Calculated properties

At the r2SCAN+rVV10 level, InNpI₆ in C2, no. 5 shows a number of electrons in occupied 5s states per In atom of 1.1, a mean energy of the filled indium 5s states measured from the valence band edge of -6.30 eV, a number of electrons in occupied 5p states per In atom of 1.7, a number of electrons in occupied 6d states per Np atom of 1.8, a number of electrons in occupied 5f states per Np atom of 4.2 and a mean energy of the filled neptunium 5f states measured from the valence band edge of -0.32 eV.